r2SCAN+rVV10, with independent particles run on Sc2MgO (R-3m) finished: film's extinction coefficient k at 193 nm = 1.39, film's refractive index n at 193 nm = 0.68, thickness for an optical density of 3 at 193 nm = 83 nm
r2SCAN, with independent particles run on MgZrPt4 (F-43m) finished: film's extinction coefficient k at 193 nm = 2.07, film's refractive index n at 193 nm = 1.65, thickness for an optical density of 3 at 193 nm = 52 nm
r2SCAN, with independent particles run on Pr4IrAl (F-43m, #216) finished: film's extinction coefficient k at 193 nm = 2.05, film's refractive index n at 193 nm = 0.85, thickness for an optical density of 3 at 193 nm = 56 nm
r2SCAN, with independent particles run on D022 NbAl3 finished: film's extinction coefficient k at 193 nm = 3.35, film's refractive index n at 193 nm = 1.52, thickness for an optical density of 3 at 193 nm = 32 nm